{"formula": "RuRh(11-20) surface", "sg": "R-3m", "case": "6.7 Å slab", "xc": "revPBE", "DOS within ~0.2 eV of EF [states/eV per atom]": 1.491}